Ga4Al3InAs6Sb2 (Cm), +2.4% uniaxial strain along [100] / HSE06 / unit cell dimension a: 14.67 angstrom / cell parameter along the b axis: 8.218 angstrom / cell parameter along the c axis: 8.282 angstrom / density ρ: 4.778 g/cm3 / average nearest-neighbor distance: 2.515 angstrom / shortest Sb–neighbor distance in the first coordination shell: 2.594 angstrom
Mg4WTe3O16 (C2), (001)-plane biaxial strain: -3% / HSE06 / mean atomic volume: 10.5 Å³ per atom
Pt3Fe4 (R3) / PET-OMat-S (machine-learned potential) / enthalpy of formation: -0.14 eV per atom
ZnHF (Pmn21), at the lattice parameters of MgHF / PBEsol / lowest photon energy hν with α ≥ 10 μm⁻¹: 2.935 eV / power reflection coefficient at 589 nm: 17.18 % / refractive index at 589 nm: 2.416 / extinction coefficient k at 589 nm: 0.000 / refractive index at 193 nm: 1.657 / extinction coefficient k at 193 nm: 0.995
InAl5As3P3 (P3m1) / MACE-MPA-0 (machine-learned potential) / Voigt–Reuss–Hill shear modulus: 34.92 GPa / polycrystalline Young's modulus (Hill): 91.69 GPa / single-crystal elastic constant C11: 139.9 GPa / single-crystal elastic constant C12: 58.67 GPa / single-crystal elastic constant C13: 47.35 GPa / single-crystal elastic constant C33: 148.5 GPa
V3Se (I-42m), +1.5% uniaxial strain parallel to [001] / HSE06 / mean atomic volume: 13.3 Å³ per atom
In4Ga2Se5S (P3m1), at 2 GPa / HSE06+D3 / volume change: -7.099 %
YScAl2N4 (I-4m2) / PBEsol / calculated bandgap: 0.92 eV
Ti3Re8Al (P3m1), -1.5% biaxial strain in the (0001) plane / PBEsol / strain energy E_s: 9.800 meV atom⁻¹ / direction-averaged in-plane stress σ_ip (positive for tension): -6.701 GPa
MoZn (I4/mmm), (100)-plane biaxial strain: +1% / optPBE-vdW / calculated bandgap: 0.00 eV
PdPtB (P2/m) / r2SCAN / mean atomic volume: 12.9 Å³ per atom
UNiGa (P-62m) / GAM / total magnetic moment per atom: 0.83 Bohr magnetons per atom; vs experiment: saturation moment per atom 0.433 μB (single crystal, along c)
LiLu2NbO6 (P21/c), at the lattice parameters of LiLa2NbO6 / HSE06 (remark: doubtful) / electron effective mass: 1.59 m_0
WGe2 (I4/mmm) / SevenNet-0 (machine-learned potential) / energy relative to the P6222 phase: -28.97 meV atom⁻¹
HfNbO4 (P-421m) / r2SCAN / unit cell dimension a: 4.810 angstrom / cell parameter along the c axis: 6.305 angstrom / density ρ: 7.638 g/cm3 / average nearest-neighbor distance: 2.042 angstrom
YTa7O19 (P-6c2) / r2SCAN / mean atomic volume: 12.3 Å³ per atom